Relaxed structures from a DFT study of Ti substituting for Al at the Σ9 (221)[1-10] symmetric tilt grain boundary in CsCl-type RuAl

They can include metastable forms and reference structures, such as a clean host or a free molecule. Learned potentials proposed many of the starting structures, and made any amorphous part.

A periodic cell (Al71Ru72Ti), relaxed in r2SCAN with the first 21 atoms held:
144
Lattice="6.328 6.328 0 -6.328 6.328 0 0 0 24.4298" pbc="T T T"
Al 0 2.816 0
Ru -2.109 4.213 0
Ru 2.109 4.213 0
Al -4.219 5.723 0
Al 0 5.723 0
Al 4.219 5.723 0
Al -2.109 9.144 0
Al 2.109 9.144 0
Ru 0 10.541 0
Ru -4.219 7.875 1.265
Ru 0 7.875 1.265
Ru 4.219 7.875 1.265
Al -2.109 6.27 1.67
Al 2.109 6.27 1.67
Al 0 12.598 1.67
Al -2.109 6.27 22.76
Al 2.109 6.27 22.76
Al 0 12.598 22.76
Ru -4.219 7.875 23.165
Ru 0 7.875 23.165
Ru 4.219 7.875 23.165
Ru -4.218 4.903 2.184
Ru 0 4.905 2.186
Ru 4.219 4.905 2.186
Al -2.108 3.622 2.648
Al 2.11 3.622 2.647
Al 0.001 9.95 2.648
Ru 0 2.116 2.937
Ru -2.106 8.444 2.937
Ru 2.111 8.442 2.933
Al -4.218 7.007 3.675
Al 0 7.006 3.684
Al 4.221 7.006 3.683
Ru -2.109 5.634 4.162
Ru 2.11 5.635 4.156
Ru 0.001 11.961 4.162
Al 0 4.19 4.642
Al -2.109 10.518 4.642
Al 2.11 10.513 4.637
Ru -2.111 2.814 5.087
Ru 2.109 2.81 5.081
Ru 0.003 9.142 5.086
Al 2.109 7.768 5.543
Al -0.002 1.441 5.553
Al -2.107 7.769 5.553
Ru -4.218 6.314 6.095
Ru 0 6.321 6.114
Ru 4.219 6.322 6.113
Al 2.11 4.878 6.631
Al -2.107 4.876 6.66
Al -0.001 11.204 6.66
Ru 0.002 3.505 7.116
Ru -2.11 9.834 7.116
Ru 2.11 9.83 7.118
Al -4.218 8.433 7.547
Al -2.107 2.132 7.558
Al -0.001 8.459 7.558
Ru -0.001 0.689 8.054
Ru -2.107 7.017 8.054
Ru 2.11 7.004 8.059
Al -0.012 5.63 8.549
Al 4.231 5.63 8.548
Al -4.218 5.651 8.53
Ru 2.11 4.185 9.178
Ru -2.133 4.201 9.273
Ru 0.023 10.529 9.272
Al 0.014 2.724 9.556
Al 2.109 9.014 9.57
Al -2.123 9.051 9.556
Ru -4.218 7.765 10.03
Ru -0.014 7.758 10.017
Ru 4.234 7.758 10.017
Al 0.021 0.064 10.547
Ti 2.11 6.26 10.529
Al -2.128 6.392 10.547
Ru -4.216 4.769 10.953
Ru -0.069 4.774 10.975
Ru 4.293 4.774 10.973
Al 2.11 3.538 12.039
Ru 0.007 2.13 12.22
Al -4.219 6.945 12.22
Al -0.022 6.95 12.214
Al 4.24 6.951 12.214
Ru 2.109 8.443 12.209
Ru -2.117 8.457 12.219
Al -2.112 3.515 12.365
Al 0.002 9.842 12.369
Ru -4.219 4.812 13.487
Ru 0.031 4.798 13.494
Ru 4.186 4.798 13.493
Al -0.005 0.065 13.897
Al -2.105 6.393 13.897
Al 2.109 6.411 13.867
Ru -4.219 7.764 14.413
Ru 0.001 7.765 14.404
Ru 4.217 7.765 14.404
Al -0.008 2.717 14.87
Al -2.102 9.046 14.869
Al 2.109 9.058 14.869
Ru 2.109 4.222 15.148
Ru -2.106 4.229 15.177
Ru -0.004 10.557 15.176
Al -4.219 5.66 15.905
Al -0.003 5.659 15.906
Al 4.221 5.659 15.905
Ru -0.001 0.706 16.388
Ru -2.108 7.035 16.388
Ru 2.109 7.032 16.374
Al -2.111 2.148 16.862
Al 2.109 2.147 16.867
Al 0.002 8.476 16.862
Ru 0 3.523 17.312
Ru 2.109 9.849 17.313
Ru -2.11 9.85 17.312
Al -2.11 4.892 17.776
Al 2.109 4.893 17.769
Al 0.001 11.22 17.776
Ru -4.219 6.338 18.329
Ru 0.001 6.338 18.327
Ru 4.217 6.338 18.327
Al 0 1.456 18.882
Al -2.11 7.784 18.882
Al 2.109 7.783 18.875
Ru -2.108 2.823 19.342
Ru 2.109 2.826 19.342
Ru -0.001 9.151 19.342
Al -0.001 4.199 19.788
Al -2.109 10.527 19.788
Al 2.109 10.525 19.787
Ru -2.11 5.642 20.268
Ru 2.109 5.642 20.267
Ru 0 11.97 20.268
Al -4.219 7.018 20.751
Al 0 7.016 20.751
Al 4.218 7.016 20.751
Ru -0.001 2.121 21.495
Ru -2.109 8.449 21.495
Ru 2.11 8.448 21.494
Al -2.11 3.626 21.78
Al 2.109 3.626 21.78
Al 0 9.953 21.78
Ru -4.219 4.909 22.242
Ru 0 4.908 22.242
Ru 4.218 4.908 22.242

A periodic cell (Al71Ru72Ti), relaxed in r2SCAN with the first 21 atoms held:
144
Lattice="6.328 6.328 0 -6.328 6.328 0 0 0 24.4298" pbc="T T T"
Al 0 2.816 0
Ru -2.109 4.213 0
Ru 2.109 4.213 0
Al -4.219 5.723 0
Al 0 5.723 0
Al 4.219 5.723 0
Al -2.109 9.144 0
Al 2.109 9.144 0
Ru 0 10.541 0
Ru -4.219 7.875 1.265
Ru 0 7.875 1.265
Ru 4.219 7.875 1.265
Al -2.109 6.27 1.67
Al 2.109 6.27 1.67
Al 0 12.598 1.67
Al -2.109 6.27 22.76
Al 2.109 6.27 22.76
Al 0 12.598 22.76
Ru -4.219 7.875 23.165
Ru 0 7.875 23.165
Ru 4.219 7.875 23.165
Ru -4.218 4.908 2.183
Ru 0 4.908 2.188
Ru 4.219 4.908 2.188
Al -2.108 3.625 2.65
Al 2.111 3.625 2.649
Al 0.002 9.953 2.649
Ru 0.002 2.12 2.935
Ru -2.108 8.448 2.935
Ru 2.112 8.446 2.937
Al -4.218 7.013 3.682
Al 0.001 7.014 3.682
Al 4.22 7.014 3.682
Ru -2.108 5.643 4.158
Ru 2.11 5.64 4.161
Ru 0 11.97 4.158
Al 0 4.2 4.644
Al -2.109 10.528 4.644
Al 2.11 10.53 4.622
Ru -2.109 2.823 5.091
Ru 2.109 2.821 5.087
Ru 0 9.151 5.09
Al 2.109 7.779 5.545
Al 0.002 1.449 5.555
Al -2.11 7.777 5.555
Ru -4.218 6.331 6.112
Ru 0.008 6.341 6.108
Ru 4.212 6.342 6.109
Al -2.1 4.898 6.645
Al -0.008 11.226 6.644
Al 2.11 4.882 6.652
Ru 0.005 3.519 7.118
Ru -2.112 9.847 7.118
Ru 2.11 9.852 7.093
Al -2.103 2.146 7.574
Al 2.11 2.142 7.572
Al -0.005 8.474 7.573
Ru 0 0.695 8.055
Ru -2.108 7.023 8.055
Ru 2.11 7.034 8.059
Al -4.218 5.633 8.548
Al 0.011 5.656 8.529
Al 4.208 5.656 8.529
Ru -2.079 4.235 9.221
Ru -0.03 10.562 9.219
Ru 2.109 4.221 9.275
Al 0.004 2.71 9.561
Al -2.114 9.038 9.561
Ti 2.109 9.109 9.565
Ru -4.218 7.746 10.029
Ru -0.006 7.75 10.044
Ru 4.225 7.75 10.044
Al 0.002 0.046 10.553
Al -2.111 6.374 10.554
Al 2.11 6.392 10.566
Ru -4.218 4.837 11.006
Ru 0.027 4.784 10.952
Ru 4.197 4.784 10.953
Al -2.13 3.501 12.008
Al 0.021 9.829 12.009
Ru -0.009 2.123 12.22
Al -0.001 6.923 12.235
Al 4.219 6.923 12.236
Al -4.219 6.973 12.233
Ru -2.101 8.451 12.22
Al 2.11 3.515 12.296
Ru 2.109 8.416 12.26
Ru -4.219 4.78 13.509
Ru -0.037 4.764 13.488
Ru 4.256 4.764 13.489
Al 0.006 0.068 13.89
Al -2.115 6.395 13.889
Al 2.109 6.358 13.902
Ru -4.219 7.748 14.423
Ru -0.002 7.739 14.425
Ru 4.22 7.74 14.425
Al 0.004 2.698 14.881
Al -2.113 9.025 14.881
Al 2.109 9.014 14.879
Ru -2.116 4.206 15.141
Ru 0.006 10.535 15.141
Ru 2.109 4.204 15.17
Al -4.218 5.643 15.916
Al 0.004 5.636 15.902
Al 4.215 5.637 15.902
Ru 0 0.682 16.389
Ru -2.109 7.009 16.389
Ru 2.109 7.012 16.395
Al -2.108 2.131 16.872
Al 2.109 2.13 16.874
Al -0.001 8.459 16.871
Ru -0.001 3.505 17.312
Ru -2.109 9.833 17.312
Ru 2.109 9.834 17.312
Al -2.109 4.873 17.773
Al 2.109 4.873 17.777
Al -0.001 11.2 17.773
Ru -4.219 6.322 18.334
Ru -0.001 6.323 18.328
Ru 4.22 6.323 18.328
Al 0 1.445 18.883
Al -2.11 7.773 18.883
Al 2.109 7.772 18.886
Ru -2.11 2.814 19.344
Ru 2.109 2.813 19.345
Ru 0.001 9.141 19.344
Al -0.001 4.188 19.789
Al -2.109 10.516 19.789
Al 2.109 10.516 19.791
Ru -2.11 5.634 20.268
Ru 2.109 5.633 20.269
Ru 0 11.962 20.268
Al -4.219 7.009 20.754
Al 0 7.008 20.752
Al 4.218 7.008 20.752
Ru -0.001 2.116 21.495
Ru -2.109 8.444 21.495
Ru 2.109 8.444 21.496
Al -2.109 3.622 21.781
Al 2.109 3.622 21.782
Al 0 9.951 21.781
Ru -4.219 4.904 22.244
Ru 0 4.904 22.243
Ru 4.218 4.904 22.243

A periodic cell (Al71Ru72Ti), relaxed in r2SCAN with the first 21 atoms held:
144
Lattice="6.328 6.328 0 -6.328 6.328 0 0 0 24.4298" pbc="T T T"
Al 0 2.816 0
Ru -2.109 4.213 0
Ru 2.109 4.213 0
Al -4.219 5.723 0
Al 0 5.723 0
Al 4.219 5.723 0
Al -2.109 9.144 0
Al 2.109 9.144 0
Ru 0 10.541 0
Ru -4.219 7.875 1.265
Ru 0 7.875 1.265
Ru 4.219 7.875 1.265
Al -2.109 6.27 1.67
Al 2.109 6.27 1.67
Al 0 12.598 1.67
Al -2.109 6.27 22.76
Al 2.109 6.27 22.76
Al 0 12.598 22.76
Ru -4.219 7.875 23.165
Ru 0 7.875 23.165
Ru 4.219 7.875 23.165
Ru -4.217 4.907 2.188
Ru 0.001 4.906 2.187
Ru 4.219 4.907 2.188
Al 0.001 9.952 2.646
Al -2.108 3.623 2.65
Al 2.111 3.623 2.65
Ru 0.002 2.118 2.937
Ru -2.108 8.446 2.937
Ru 2.112 8.446 2.937
Al -4.217 7.012 3.681
Al 0.001 7.011 3.678
Al 4.22 7.012 3.681
Ru -2.108 5.638 4.163
Ru 2.11 5.638 4.163
Ru 0.001 11.965 4.161
Al 0.001 4.192 4.643
Al -2.109 10.522 4.643
Al 2.111 10.522 4.643
Ru -2.109 2.819 5.089
Ru 2.11 2.819 5.089
Ru 0 9.148 5.082
Al 0.001 1.447 5.551
Al -2.108 7.777 5.551
Al 2.11 7.777 5.551
Ru -4.217 6.329 6.106
Ru 0.001 6.328 6.101
Ru 4.219 6.329 6.106
Al -2.108 4.882 6.659
Al 2.11 4.881 6.66
Al 0.001 11.21 6.657
Ru 0.001 3.508 7.12
Ru -2.108 9.841 7.119
Ru 2.11 9.841 7.119
Al 0.001 8.467 7.546
Al -2.109 2.135 7.569
Al 2.111 2.135 7.569
Ru 0.001 0.69 8.047
Ru -2.106 7.021 8.05
Ru 2.108 7.021 8.049
Al -4.218 5.646 8.532
Al 0.001 5.642 8.521
Al 4.218 5.646 8.532
Ru -2.105 4.214 9.272
Ru 2.105 4.213 9.271
Ru 0 10.534 9.279
Al 0 2.708 9.558
Al -2.127 9.036 9.552
Al 2.127 9.036 9.552
Ru -4.227 7.752 10.03
Ru 0.001 7.759 10.001
Ru 4.227 7.752 10.03
Al 0.001 0.06 10.54
Al -2.141 6.379 10.531
Al 2.142 6.378 10.53
Ru -4.229 4.77 10.949
Ru 0.002 4.794 10.947
Ru 4.235 4.771 10.95
Ru 0 2.116 12.215
Al -2.103 3.52 12.215
Al 2.103 3.521 12.214
Al -4.232 6.923 12.215
Ti 0 6.924 12.215
Al 4.232 6.924 12.215
Ru -2.11 8.433 12.216
Ru 2.109 8.433 12.215
Al 0 9.858 12.213
Ru -4.233 4.771 13.481
Ru 0 4.793 13.483
Ru 4.233 4.771 13.481
Al 0 0.061 13.889
Al -2.141 6.379 13.9
Al 2.142 6.379 13.9
Ru -4.227 7.754 14.4
Ru 0 7.76 14.43
Ru 4.227 7.754 14.4
Al 0 2.71 14.873
Al -2.127 9.037 14.879
Al 2.127 9.036 14.879
Ru -2.106 4.215 15.158
Ru 2.105 4.215 15.158
Ru 0 10.535 15.15
Al -4.218 5.647 15.898
Al 0 5.643 15.908
Al 4.218 5.647 15.898
Ru 0 0.692 16.384
Ru -2.107 7.022 16.382
Ru 2.108 7.022 16.381
Al -2.11 2.137 16.861
Al 2.11 2.136 16.861
Al 0 8.468 16.883
Ru -0.001 3.51 17.31
Ru -2.11 9.842 17.312
Ru 2.109 9.842 17.312
Al -2.109 4.881 17.77
Al 2.109 4.881 17.77
Al 0 11.21 17.773
Ru -4.218 6.33 18.325
Ru 0 6.328 18.329
Ru 4.218 6.33 18.325
Al 0 1.448 18.879
Al -2.11 7.777 18.88
Al 2.109 7.777 18.88
Ru -2.109 2.818 19.341
Ru 2.109 2.818 19.34
Ru 0 9.147 19.348
Al 0 4.192 19.788
Al -2.11 10.522 19.787
Al 2.11 10.522 19.788
Ru -2.11 5.637 20.267
Ru 2.109 5.637 20.267
Ru -0.001 11.965 20.268
Al -4.219 7.012 20.749
Al 4.218 7.012 20.75
Al 0 7.011 20.752
Ru 0 2.117 21.493
Ru -2.11 8.446 21.494
Ru 2.109 8.446 21.494
Al -2.109 3.623 21.779
Al 2.109 3.623 21.779
Al 0 9.952 21.784
Ru -4.218 4.906 22.242
Ru 0 4.906 22.242
Ru 4.218 4.906 22.242

A periodic cell (Al71Ru72Ti), relaxed in r2SCAN with the first 21 atoms held:
144
Lattice="6.328 6.328 0 -6.328 6.328 0 0 0 24.4298" pbc="T T T"
Al 0 2.816 0
Ru -2.109 4.213 0
Ru 2.109 4.213 0
Al -4.219 5.723 0
Al 0 5.723 0
Al 4.219 5.723 0
Al -2.109 9.144 0
Al 2.109 9.144 0
Ru 0 10.541 0
Ru -4.219 7.875 1.265
Ru 0 7.875 1.265
Ru 4.219 7.875 1.265
Al -2.109 6.27 1.67
Al 2.109 6.27 1.67
Al 0 12.598 1.67
Al -2.109 6.27 22.76
Al 2.109 6.27 22.76
Al 0 12.598 22.76
Ru -4.219 7.875 23.165
Ru 0 7.875 23.165
Ru 4.219 7.875 23.165
Ru -4.218 4.906 2.188
Ru 0.001 4.906 2.188
Ru 4.22 4.906 2.188
Al 2.111 3.623 2.65
Al -2.108 3.623 2.65
Al 0.001 9.95 2.651
Ru 0.002 2.119 2.937
Ru -2.108 8.446 2.94
Ru 2.112 8.446 2.939
Al -4.218 7.012 3.68
Al 0.001 7.011 3.681
Al 4.219 7.012 3.681
Ru -2.109 5.638 4.163
Ru 2.11 5.637 4.163
Ru 0.001 11.966 4.16
Al 0 4.196 4.646
Al -2.108 10.521 4.643
Al 2.109 10.521 4.643
Ru -2.108 2.819 5.089
Ru 2.108 2.819 5.089
Ru 0 9.145 5.089
Al 0 1.446 5.553
Al -2.109 7.775 5.554
Al 2.11 7.775 5.554
Ru -4.218 6.328 6.105
Ru 0.001 6.332 6.107
Ru 4.219 6.329 6.105
Al -2.107 4.884 6.66
Al 2.109 4.884 6.66
Al 0.001 11.211 6.652
Ru 0.001 3.509 7.121
Ru -2.109 9.84 7.118
Ru 2.111 9.84 7.119
Al -2.11 2.133 7.566
Al 2.112 2.133 7.565
Al 0.001 8.468 7.571
Ru 0 0.689 8.052
Ru -2.106 7.024 8.054
Ru 2.107 7.024 8.054
Al -4.215 5.647 8.53
Al 0 5.643 8.53
Al 4.216 5.647 8.53
Ru -2.109 4.202 9.266
Ru 2.109 4.201 9.266
Ru 0 10.543 9.26
Al -0.001 2.698 9.565
Al -2.094 9.046 9.565
Al 2.094 9.047 9.565
Ru -4.21 7.756 10.028
Ru 0.001 7.753 10.036
Ru 4.21 7.756 10.029
Al 0.001 0.045 10.546
Al -2.103 6.379 10.534
Al 2.105 6.379 10.534
Ru 0.004 4.776 10.943
Ru -4.207 4.792 10.95
Ru 4.211 4.791 10.951
Ru -0.001 2.117 12.216
Al -2.099 3.522 12.194
Al 2.099 3.521 12.202
Al -4.228 6.942 12.214
Al -0.001 6.907 12.211
Al 4.229 6.941 12.214
Ru -2.098 8.452 12.216
Ru 2.098 8.451 12.216
Ti 0.002 9.833 12.32
Ru -4.189 4.798 13.471
Ru -0.001 4.775 13.487
Ru 4.189 4.798 13.472
Al 0.001 0.04 13.89
Al -2.1 6.386 13.896
Al 2.1 6.385 13.896
Ru -4.207 7.76 14.398
Ru 0 7.754 14.387
Ru 4.207 7.759 14.399
Al 0 2.696 14.863
Al -2.087 9.056 14.864
Al 2.087 9.056 14.863
Ru -2.108 4.203 15.16
Ru 2.108 4.204 15.161
Ru 0 10.551 15.194
Al -4.216 5.65 15.897
Al 0 5.642 15.9
Al 4.216 5.65 15.898
Ru 0 0.693 16.38
Ru -2.105 7.028 16.374
Ru 2.105 7.029 16.373
Al -2.112 2.135 16.864
Al 2.112 2.135 16.863
Al 0 8.47 16.857
Ru 0 3.512 17.309
Ru -2.111 9.843 17.312
Ru 2.11 9.843 17.312
Al -2.109 4.886 17.769
Al 2.108 4.887 17.768
Al 0 11.215 17.785
Ru -4.217 6.331 18.325
Ru 0 6.334 18.323
Ru 4.217 6.33 18.325
Al 0 1.447 18.877
Al -2.11 7.776 18.876
Al 2.11 7.776 18.875
Ru -2.107 2.819 19.34
Ru 2.107 2.819 19.34
Ru 0 9.144 19.341
Al 0 4.197 19.784
Al -2.109 10.521 19.787
Al 2.109 10.521 19.787
Ru -2.11 5.638 20.267
Ru 2.109 5.638 20.266
Ru -0.001 11.967 20.271
Al -4.219 7.012 20.749
Al 0 7.011 20.749
Al 4.218 7.013 20.749
Ru 0 2.119 21.493
Ru -2.111 8.445 21.491
Ru 2.11 8.446 21.491
Al -2.11 3.623 21.779
Al 2.109 3.623 21.779
Al -0.001 9.95 21.779
Ru -4.219 4.905 22.242
Ru 0 4.905 22.242
Ru 4.219 4.906 22.242

A slab (Al71Ru72Ti, net moment 7.6 μB), relaxed in r2SCAN with the first 21 atoms held:
144
Lattice="6.328 6.328 0 -6.328 6.328 0 0 0 36.23" pbc="T T F"
Al -2.109 6.254 15.664
Al 2.109 6.254 15.664
Al 0 12.582 15.664
Ru -4.219 7.867 16.067
Ru 0 7.867 16.067
Ru 4.219 7.867 16.067
Ru -2.109 4.2 17.331
Ru 2.109 4.2 17.331
Al -4.219 5.71 17.33
Al 0 5.71 17.33
Al 4.219 5.71 17.33
Ru 0 10.528 17.331
Al 0 2.807 17.37
Al -2.109 9.135 17.37
Al 2.109 9.135 17.37
Ru -4.219 7.859 18.601
Ru 0 7.859 18.601
Ru 4.219 7.859 18.601
Al -2.109 6.256 18.995
Al 2.109 6.256 18.995
Al 0 12.584 18.995
Ru -4.222 4.951 6.417
Ru -0.004 4.99 6.479
Ru 4.219 4.99 6.479
Al 0.026 0.083 6.789
Al -2.14 6.41 6.789
Al 2.108 6.458 6.802
Ru -4.22 7.746 7.23
Ru -0.013 7.705 7.26
Ru 4.228 7.705 7.261
Al 0.011 2.729 7.759
Al -2.123 9.057 7.759
Al 2.108 9.085 7.77
Ru -2.066 4.181 8.041
Ru 2.108 4.222 8.021
Ru -0.046 10.51 8.04
Ti -4.219 5.64 8.766
Al 0.009 5.653 8.838
Al 4.207 5.653 8.838
Ru -0.01 0.69 9.269
Ru -2.102 7.018 9.269
Ru 2.108 7.027 9.274
Al -2.114 2.117 9.74
Al 2.108 2.115 9.727
Al 0.003 8.445 9.739
Ru 0.004 3.493 10.196
Ru -2.115 9.821 10.196
Ru 2.108 9.82 10.217
Al -2.102 4.876 10.669
Al 2.109 4.884 10.671
Al -0.008 11.204 10.669
Ru -4.219 6.319 11.227
Ru -0.002 6.323 11.225
Ru 4.22 6.323 11.225
Al -0.001 1.437 11.773
Al -2.11 7.765 11.773
Al 2.109 7.755 11.782
Ru -2.11 2.814 12.229
Ru 2.109 2.811 12.223
Ru 0 9.141 12.229
Al 0.001 4.182 12.682
Al -2.112 10.51 12.683
Al 2.108 10.508 12.693
Ru -2.112 5.632 13.164
Ru 2.108 5.632 13.169
Ru 0.001 11.96 13.163
Al -0.002 7.007 13.648
Al 4.22 7.007 13.648
Al -4.219 7.012 13.653
Ru -0.001 2.11 14.399
Ru -2.107 8.437 14.4
Ru 2.11 8.437 14.401
Al -2.109 3.614 14.672
Al 2.11 3.611 14.67
Al 0.001 9.942 14.672
Ru -4.219 4.898 15.142
Ru 0 4.895 15.14
Ru 4.219 4.896 15.14
Ru -4.218 4.89 19.518
Ru 0 4.89 19.518
Ru 4.219 4.89 19.518
Al -2.109 3.607 19.982
Al 2.109 3.607 19.982
Al 0 9.935 19.982
Ru 0 2.097 20.278
Ru -2.11 8.425 20.278
Ru 2.109 8.425 20.279
Al -4.219 6.988 21.029
Al 0 6.988 21.029
Al 4.218 6.988 21.029
Ru -2.11 5.623 21.489
Ru 2.109 5.623 21.489
Ru -0.001 11.951 21.489
Al 0 4.188 21.975
Al -2.11 10.516 21.975
Al 2.109 10.516 21.975
Ru -2.109 2.798 22.42
Ru 2.109 2.798 22.42
Ru 0 9.126 22.42
Al 0 1.427 22.899
Al -2.109 7.755 22.899
Al 2.109 7.755 22.899
Ru -4.219 6.321 23.477
Ru 0 6.321 23.477
Ru 4.218 6.321 23.477
Al -2.109 4.882 23.954
Al 2.109 4.882 23.954
Al 0 11.21 23.954
Ru 0 3.507 24.443
Ru -2.109 9.835 24.443
Ru 2.11 9.835 24.443
Al -2.109 2.122 24.914
Al 2.11 2.123 24.914
Al 0 8.45 24.914
Ru 0.001 0.68 25.41
Ru -2.109 7.008 25.41
Ru 2.11 7.008 25.41
Al -4.218 5.586 25.973
Al 0 5.586 25.973
Al 4.219 5.586 25.973
Ru -2.109 4.217 26.447
Ru 2.109 4.216 26.447
Ru 0 10.544 26.447
Al 0 2.788 26.903
Al -2.109 9.116 26.903
Al 2.109 9.115 26.903
Ru -4.218 7.711 27.359
Ru 0 7.711 27.359
Ru 4.219 7.711 27.359
Al 0 0 27.901
Al -2.109 6.328 27.901
Al 2.109 6.328 27.901
Ru -4.219 4.895 28.494
Ru 0 4.895 28.494
Ru 4.218 4.895 28.494
Al -2.109 3.473 28.87
Al 2.11 3.473 28.87
Al 0 9.801 28.87
Ru 0.001 2.109 29.372
Ru -2.109 8.437 29.372
Ru 2.11 8.437 29.372
Al -4.219 7.091 29.735
Al 0 7.091 29.735
Al 4.218 7.091 29.735

A slab (Al71Ru72Ti, net moment 8.3 μB), relaxed in r2SCAN with the first 21 atoms held:
144
Lattice="6.328 6.328 0 -6.328 6.328 0 0 0 36.23" pbc="T T F"
Al -2.109 6.254 15.664
Al 2.109 6.254 15.664
Al 0 12.582 15.664
Ru -4.219 7.867 16.067
Ru 0 7.867 16.067
Ru 4.219 7.867 16.067
Ru -2.109 4.2 17.331
Ru 2.109 4.2 17.331
Al -4.219 5.71 17.33
Al 0 5.71 17.33
Al 4.219 5.71 17.33
Ru 0 10.528 17.331
Al 0 2.807 17.37
Al -2.109 9.135 17.37
Al 2.109 9.135 17.37
Ru -4.219 7.859 18.601
Ru 0 7.859 18.601
Ru 4.219 7.859 18.601
Al -2.109 6.256 18.995
Al 2.109 6.256 18.995
Al 0 12.584 18.995
Ru -4.221 4.967 6.488
Ru -0.002 4.967 6.488
Ru 4.218 4.967 6.488
Al -0.001 0.104 6.807
Al -2.111 6.43 6.807
Al 2.108 6.43 6.808
Ru -4.22 7.699 7.258
Ru -0.002 7.699 7.257
Ru 4.217 7.699 7.258
Al -0.002 2.721 7.772
Al -2.111 9.048 7.772
Al 2.107 9.048 7.772
Ru -2.111 4.199 8.024
Ru 2.108 4.198 8.024
Ru -0.002 10.527 8.024
Al -0.001 5.65 8.837
Al -4.22 5.65 8.837
Al 4.217 5.65 8.837
Ru -0.001 0.684 9.278
Ru -2.11 7.012 9.278
Ru 2.108 7.012 9.278
Al -2.111 2.11 9.738
Al 2.108 2.11 9.739
Al -0.001 8.438 9.738
Ru -0.001 3.495 10.201
Ru -2.11 9.823 10.201
Ru 2.108 9.823 10.201
Al -2.11 4.874 10.669
Al 2.109 4.874 10.669
Al -0.001 11.202 10.67
Ru -4.219 6.319 11.228
Ru 0 6.319 11.228
Ru 4.218 6.319 11.228
Al 0 1.436 11.774
Al -2.11 7.764 11.774
Al 2.109 7.764 11.774
Ru -2.11 2.813 12.232
Ru 2.109 2.813 12.232
Ru -0.001 9.14 12.232
Al -0.001 4.181 12.684
Al -2.11 10.509 12.684
Al 2.108 10.509 12.684
Ru -2.111 5.631 13.167
Ru 2.108 5.631 13.167
Ru -0.001 11.959 13.167
Al -4.219 7.01 13.649
Al -0.001 7.009 13.649
Al 4.218 7.009 13.649
Ru 0 2.11 14.4
Ru -2.109 8.438 14.4
Ru 2.11 8.438 14.4
Al -2.109 3.613 14.673
Al 2.11 3.612 14.673
Al 0.001 9.941 14.673
Ru -4.218 4.897 15.14
Ru 0 4.896 15.14
Ru 4.219 4.896 15.14
Ru -4.218 4.891 19.515
Ru 0 4.891 19.519
Ru 4.219 4.891 19.519
Al -2.109 3.608 19.984
Al 2.109 3.608 19.981
Al 0 9.936 19.983
Ru -0.002 2.098 20.276
Ru -2.108 8.427 20.276
Ru 2.11 8.424 20.276
Al -4.219 6.987 21.03
Al -0.001 6.99 21.033
Al 4.22 6.99 21.033
Ru -2.109 5.625 21.49
Ru 2.109 5.624 21.488
Ru 0 11.953 21.49
Al 0 4.188 21.978
Al -2.109 10.516 21.979
Al 2.109 10.519 21.964
Ru -2.11 2.8 22.424
Ru 2.109 2.796 22.418
Ru 0.001 9.128 22.424
Al 0 1.426 22.903
Al -2.109 7.754 22.903
Al 2.109 7.756 22.89
Ru -4.219 6.321 23.482
Ru 0.003 6.326 23.482
Ru 4.215 6.326 23.481
Al 2.11 4.87 23.947
Al -2.103 4.888 23.956
Al -0.006 11.216 23.956
Ru 0 3.507 24.447
Ru -2.108 9.835 24.447
Ru 2.11 9.843 24.429
Al -2.108 2.128 24.92
Al 2.11 2.123 24.919
Al 0 8.456 24.92
Ru 0 0.678 25.42
Ru -2.107 7.006 25.42
Ru 2.11 7.005 25.402
Al -4.217 5.588 25.98
Al 0.009 5.589 25.971
Al 4.211 5.589 25.971
Ru -2.095 4.223 26.455
Ru 2.11 4.221 26.45
Ru -0.013 10.551 26.455
Al 0.009 2.788 26.907
Al -2.117 9.117 26.906
Ti 2.11 9.101 26.923
Ru -4.218 7.71 27.37
Ru -0.021 7.702 27.372
Ru 4.24 7.702 27.372
Al -6.314 6.325 27.919
Al -2.123 6.325 27.919
Al 2.11 6.319 27.911
Ru -4.218 4.906 28.517
Ru -0.01 4.89 28.498
Ru 4.229 4.89 28.497
Al -2.122 3.469 28.894
Al 2.11 3.477 28.868
Al 0.015 9.798 28.894
Ru -0.003 2.115 29.379
Ru -2.104 8.443 29.378
Ru 2.11 8.388 29.419
Al -0.029 7.065 29.748
Al 4.248 7.065 29.748
Al -4.217 7.118 29.756
